DFT results

1. Sr$_2$YAsO$_6$ (R-3): DFT (r2SCAN) DOS effective mass m$_d$* of the conduction band 1.2 m_e, effective density of states at the conduction band edge at 300 K 3.1e+19 cm⁻³, energy separation between the two lowest conduction bands 1.95 eV, hole effective mass m$_p$* 2.6 m_e, hole DOS effective mass 9.3 m_e, N$_V$ (300 K) 7.1e+20 cm⁻³